First-principles data

[r²SCAN + Boltzmann transport with electron-phonon scattering] rock-salt LuBi in Fm-3m (remark: this method missed its lab check; without dispersion, so weakly bound layers or chains may lie too far apart): phonon-limited resistivity at 295 K = 26.1 μΩ cm, electron mean free path at 295 K, as ρλ over the phonon-limited resistivity = 28.0 nm
[ωB97M-V/SMD//B3LYP-D4] oxidation of the Si–H bond in SiF3-H by peracetic acid in aqueous solution, 3 additional explicit water molecules, 1 M etchant, stepwise oxidation (remark: this method missed its lab check): Gibbs energy of the reactant complex relative to the separated reactants (25 °C) = 28.7 kJ/mol, Gibbs energy of the first transition state relative to the separated reactants (Si-O forms and H transfer, 25 °C) = 29.2 kJ/mol, Gibbs energy of the intermediate relative to the separated reactants (adduct, 25 °C) = 20.3 kJ/mol, Gibbs energy of the product complex relative to the separated reactants (25 °C) = -436.8 kJ/mol
[PBEsol on rescaled r²SCAN geometries] PtAl2 in Fm-3m, point defect O(i), most stable position, O coordination: 2 Al + 1 Pt, O source: O2(g) (remark: not checked against measurements; a lower, broken-up form of the interstitial isn't counted): solution energy (without zero-point energy) = -1.54 eV, solution energy (with zero-point energy from r2SCAN) = -1.52 eV
[DFT (r2SCAN)] ordered Hf0.5Zr0.5O2 in Pc, H(i)–V(O) center, polar orthorhombic phase, Hf and Zr in alternate (001) planes, charge -2, at a 3-fold site of O, C1 symmetry, local vibrational mode: the highest of 2: isotope shift of the harmonic wavenumber (D in place of the defect's H) = -459.4 cm-1, harmonic H/D wavenumber ratio (D in place of the defect's H) = 1.408
[B2GP-PLYP-D3(BJ)//ωB97X-D3(BJ)] the gas-phase dissociative ionization e⁻ + SiF(NCO) → SiF⁺ + NCO + 2 e⁻ (remark: not checked against measurements): thermochemical threshold energy at 0 K = 12.34 eV
[r²SCAN-D4//ωB97X-D3(BJ)] gas-phase reaction CH3CH2SH + Si(NH2)(OSiH3)3 → NH3 + Si(OSiH3)3(SCH2CH3), second reactant: a molecular model of an amino group on oxide; surface modeled: silicon oxynitride (remark: not checked against measurements): activation enthalpy at 298 K (from separated reactants, singlet path) = 91.0 kJ/mol
[optB88-vdW//rev-vdW-DF2] surface reaction CH3C(CH2)C(CH2)(CH3)O_ads → CH3C(CH)C(CH2)(CH3)O_ads + H_ads on single-crystal Ru(0001) (remark: not checked against measurements): reaction energy (each species adsorbed separately) = -0.17 eV
[collision-limit rate theory on PBE0-D3(BJ)//ωB97X-D3(BJ)] exchange reaction Ti(CH3)Cl3(g) + Al(CH3)3(g) → Ti(CH3)2Cl2(g) + Al(CH3)2Cl(g) (remark: not checked against measurements; no saddle was found, and the real rate may be far lower; a second search found a slower path, over a saddle): log10 of an upper bound on the rate constant in cm³ molecule⁻¹ s⁻¹ (100 °C, high-pressure limit) = -9.7, log10 of an upper bound on the rate constant in cm³ molecule⁻¹ s⁻¹ (200 °C, high-pressure limit) = -9.6, log10 of an upper bound on the rate constant in cm³ molecule⁻¹ s⁻¹ (300 °C, high-pressure limit) = -9.5, log10 of an upper bound on the rate constant in cm³ molecule⁻¹ s⁻¹ (400 °C, high-pressure limit) = -9.5
[PBEsol ΔSCF on r²SCAN geometries] monoclinic Ga2O3, V(O)–S(O) center, charge 0, on the O site with 3 Ga at 1.84 to 1.94 Å, atom: Ga with 2 O at 1.90 to 1.91 Å, 1 S at 2.23 Å and 1 Ga at 2.53 Å, 1.4 Å from the defect (remark: such values missed their lab check, which had only other elements): core-level Ga 2p binding-energy shift (relative to the same site in the perfect crystal) = -0.27 eV, core-level Ga 2p binding-energy shift (relative to the mean over Ga's sites in the perfect crystal) = -0.21 eV
[r²SCAN+rVV10//rev-vdW-DF2] breakdown of the cyclopentadienyl complex Al(N(CH3)2)2(Cp) into Al(N(CH3)2)(Cp) and N(CH3)2 (all adsorbed) on the aluminum/iridium-terminated (110) face of IrAl (remark: this method puts whole depositions too far uphill): reaction energy (each species adsorbed separately) = 0.06 eV
[RPBE-D3//r²SCAN+rVV10] ZrCl4 on anatase TiO2(101) after fluorination to 5.2 terminal and 5.2 bridging F per nm², non-dissociative adsorption, θ = 0.86 nm⁻² (remark: not checked against measurements): adsorption energy (negative if bound) = -0.40 eV
[DD-PBE0] O-vacancy defect in an a-In-Ga-O film composition of In:Ga = 1:1 (atomic), mean over samples, EF = Ec, versus ½O2 (remark: a learned potential made the glass; not checked against measurements): lowest formation energy plus long-range migration barrier (charge +2) = 4.21 eV
[hybrid DFT (HSE06)] sinoite (Si2N2O), point defect Zn(Si), charge +1, spin 3/2, about C1 symmetry, nucleus: Si with 1 O at 1.61 Å and 3 N at 1.70 to 1.74 Å, 1.74 Å from the atom with the most spin, mean of 3 alike (remark: not fully relaxed): net spin on the atom (in its Voronoi cell) = -0.001 electrons, net s spin on the atom (in its PAW sphere) = -0.004 electrons, net p spin on the atom (in its PAW sphere) = -0.009 electrons, net d spin on the atom (in its PAW sphere) = 0.004 electrons
[r²SCAN ΔSCF on r²SCAN+rVV10 geometries] Ir(111)-(2×2) with 0.25 ML of O in fcc sites, Si atom (bonded to 4 Cl) of intact adsorbed SiCl4, coverage 0.98 × 10¹⁴ cm⁻² (remark: its lab check passed, but had no case like this; at best metastable, as a reacted form is lower): core-level Si 2p3/2 binding energy (from the Fermi level, calibrated to one measured line) = 103.26 eV
[RPBE at r²SCAN's lattice] 4H-SiC in P63mc, point defect Si(i), 4H polytype, charge -2, C1 symmetry, local vibrational mode: the 2nd highest of 4 found about its light atoms, mostly of atoms other than the defect's Si (remark: further local modes may be missing; may lie within the host's longitudinal optical band): harmonic wavenumber = 954 cm-1
[DFT (r2SCAN)] interstitial F in amorphous Ga-Zn oxide (Ga:Zn = 5:1), at a site where it rests at charge -1 as a fluoride ion, with F bonded to Ga at 1.93 Å, Ga at 1.93 Å, Fermi level at the conduction band minimum, against ½F2 (remark: a learned potential made the glass; not checked against measurements; one site in one model): formation energy (charge -1) = -3.38 eV
[rev-vdW-DF2] overall ALD reaction MoBr4(g) + 2 Al(CH3)3(g) → Mo(s) + 2 Al(CH3)Br2(g) + 2 C2H6(g) (remark: this method missed its lab check, putting depositions too far uphill): electronic reaction energy = -4.80 eV, reaction free energy with each gas at 1 bar (200 °C) = -4.81 eV, reaction free energy with each gas at 1 bar (300 °C) = -4.85 eV, reaction free energy with each gas at 1 bar (400 °C) = -4.87 eV
[ωB97M-V/SMD//B3LYP-D4] aqueous cleavage of the Al-O bond of [Al(OH)3-OSi(OH)3]⁻ (a cluster model of a silicate of Al) by F⁻, plus 3 explicit H2O, etchant conc. 1 M, route beginning with attachment of the incoming group to the metal (remark: this method missed its lab check; continuum solvation is poor at so high a charge; the metal has fewer neighbors than in many solids, so may react far more easily than its film; the metal may hold too few waters; ωB97M-V's barriers on metals are below measured ones; forms with a further bridge, which can be much lower, were left out): gas-phase electronic part of the Gibbs energy barrier at 25 °C = 176.9 kJ/mol, continuum solvation part of the Gibbs energy barrier at 25 °C = -206.6 kJ/mol, zero-point part of the Gibbs energy barrier at 25 °C = 15.5 kJ/mol, thermal enthalpy part of the Gibbs energy barrier at 25 °C = -6.5 kJ/mol, entropic (-TΔS) part of the Gibbs energy barrier at 25 °C = 71.8 kJ/mol
[DFT (PBEsol)] perovskite SrSnO3, (110) film at +2% biaxial strain, space group Pnma, pseudocubic axes a ≤ b (remark: the same calculation in r2SCAN+rVV10 missed its lab check; r2SCAN+rVV10 missed a lab check of how strain shifts anatase's soft mode): soft-mode frequency along a = 144 cm-1, soft-mode frequency along b = 144 cm-1, soft-mode frequency along c = 116 cm-1, soft-mode share of the ionic permittivity along a = 0.10, soft-mode share of the ionic permittivity along b = 0.10, soft-mode share of the ionic permittivity along c = 0.13
[dielectric-dependent range-separated hybrid r²SCAN] adatom of S on free-standing puckered monolayer SnS (remark: an unsure charge correction; such values missed their lab check): transition level above valence band (+2/0) = 0.51 eV, transition level below conduction band (+2/0) = 2.57 eV, transition level relative to the vacuum level (+2/0) = -5.16 eV
[hybrid DFT (HSE06)] an O vacancy near the interface of amorphous SiO2 on amorphous InGaZnO4 (model 2), 1.8 Å into the amorphous SiO2 from interface 1, total charge 0, reaction: Si-Si + H2 → Si-H + H-Si (remark: one path at one site in one model; may include a change elsewhere in the stack; not checked against measurements): forward barrier = 1.62 eV, reverse barrier = 3.42 eV, reaction energy (final less initial state) = -1.80 eV
[r²SCAN+rVV10] a shorted capacitor of tetragonal (P4mm) BaTiO3 (001) between Cr(001) electrodes, 17 cation planes thick, ending in BaO, bcc Cr strained to fit the film, abrupt single-domain model, polarity named as it started, planes counted from the interface that the polarization points away from (remark: not checked against measurements; the film lost most of its polarization as it relaxed): density of states at the Fermi level in cation plane 7 = 0.010 per eV per cation, density of states at the Fermi level in cation plane 8 = 0.94 per eV per cation, density of states at the Fermi level in cation plane 9 = 0.014 per eV per cation, density of states at the Fermi level in cation plane 10 = 1.2 per eV per cation, density of states at the Fermi level in cation plane 11 = 0.015 per eV per cation, density of states at the Fermi level in cation plane 12 = 1.0 per eV per cation
[rev-vdW-DF2] Hf(cyclo[CCHCHCHCH]) adsorbed on Hf/N-terminated HfN(100) (remark: this method missed its lab check; the program warned about an electronic state): formation energy (against Hf(s), CH4(g) and H2(g)) = 5.54 eV
[scalar-relativistic r²SCAN] isolated neutral Mn–Ba atom pair, positive sign corresponds to δ+ on Ba, lowest electronic state obtained: dipole moment (0.3 Å apart) = 1.99 D, dipole moment (0.35 Å apart) = 0.43 D, dipole moment (0.4 Å apart) = -2.20 D, dipole moment (0.45 Å apart) = 0.04 D, dipole moment (0.5 Å apart) = -0.40 D, dipole moment (0.6 Å apart) = 0.98 D
[scalar-relativistic r²SCAN] isolated neutral F–Y atom pair, lowest-lying state found, classical elastic scattering, repulsive part of the interaction, vs. relative kinetic energy (remark: not checked against measurements): momentum-transfer cross section (at 100 eV) = 2.74 Å², momentum-transfer cross section (at 300 eV) = 1.67 Å², momentum-transfer cross section (at 1000 eV) = 0.834 Å², momentum-transfer cross section (at 3000 eV) = 0.374 Å²
[DFT (r2SCAN)] non-crystalline Al2O3 confined between the (001) faces of two TiN electrodes, Al atom (bonded to 5 O at 1.76 to 2.13 Å; 4.0 Å into the amorphous Al2O3 from the electrode's outer plane) in a stack (remark: one small model of the interface; the stack has a lower, rebuilt form): Bader charge of Al (ground state) = 2.58 e, gain of electrons on the atom with a core hole (in the bands within about 1 eV of the Fermi level) = 0.01
[HSE06 on r²SCAN geometries] amorphous phase of In-Ga-Zn-O with 1:4:1 cation stoichiometry, Ga atom (neighbours O at 1.82, 1.85, 1.86 and 1.89 Å; nearest metal Ga at 3.14 Å; 4.35 Å from the defect) at an O vacancy (charge +1; the missing O was bonded to 1 In and 2 Ga; nearest metals In at 1.2 Å, Ga at 2.6 Å, Ga at 3.1 Å, Ga at 3.3 Å and Zn at 3.4 Å) (remark: a learned potential made the glass; this form is never the stable one in HSE06): net s spin on the atom (in its PAW sphere) = 0.002 electrons, net p spin on the atom (in its PAW sphere) = 0.003 electrons, net d spin on the atom (in its PAW sphere) = 0.002 electrons
[ωB97M-V/C-PCM//B3LYP-D4] F⁻ attack on a SiH2(OH)-Ge(GeH3)3 cluster representing SiGe with Si–Ge bond rupture in aqueous medium, extra explicit waters: 3, etchant: 1 M, mechanism: associative (remark: this method missed its lab check): Gibbs energy of the product complex relative to the separated reactants (25 °C) = -35.5 kJ/mol
[DFT (PBEsol)] polar orthorhombic (Pca21) Hf0.5Zr0.5O2 with Gd on 6.25% of the cation sites and F on 3.12% of the anion sites, zero stress, one Hf15Zr15Gd2O62F2 special quasirandom structure (SQS) (remark: not checked against measurements): Hill bulk modulus = 208 GPa, Hill shear modulus = 102 GPa
[ωB97M-V/SMD//B3LYP-D4] reaction in water in which HO2⁻ oxidizes the Si-H bond of Si(SiH3)(SnH3)(OH)-H (a molecular model of SiGeSn), 3 additional explicit water molecules, 1 M etchant, stepwise oxidation (remark: this method missed its lab check): electronic energy of the reactant complex relative to the separated reactants = -68.5 kJ/mol, electronic energy of the first transition state relative to the separated reactants (Si-O forms) = -47.7 kJ/mol, electronic energy of the intermediate relative to the separated reactants (adduct) = -66.0 kJ/mol, electronic energy of the product complex relative to the separated reactants = -511.0 kJ/mol
[transition-state theory on r²SCAN+rVV10] bare NiAl(110), reaction MoCl5 → MoCl4* + Cl* at a full inhibitor layer of aniline (bound by aniline → C6H6N* + ½ H2; 4.3 per nm²), 0.92 nm² cell, gas at 10 Pa (remark: not checked against measurements; from a constrained structure, not a true saddle; the adsorbed precursor is ionized, so this holds only at about one per cell; the inhibitors move aside, over an unknown barrier; the top may be a constrained point on the way into the layer; with estimated vibrations): log10 of the prefactor of the reaction from the adsorbed state in s⁻¹ (400 °C) = 12.6, log10 of the rate constant of the reaction from the adsorbed state in s⁻¹ (400 °C) = -3.6
[r²SCAN+rVV10] hydroxylated α-cristobalite SiO2(101) with 4.9 single silanols per nm², reaction O-Hf(C5H5)(NMe2)2* + H → O-Hf(C5H5)(NMe2)(NMeCH2)* + H2 (hydrogen abstraction by a radical; following O-H* + HfCp(NMe2)3 → O-Hf(C5H5)(NMe2)2* + HNMe2; the grafted Hf is bonded to one O of the surface), cell cross-section 1.63 nm² parallel to the surface (remark: not checked against measurements): adsorption energy before reaction (negative if bound) = -0.08 eV, reaction energy (from the separated reactants to the separated products) = -0.69 eV, reaction energy (from the separated reactants to the adsorbed products, before desorption) = -0.74 eV, desorption energy of the gaseous product = 0.05 eV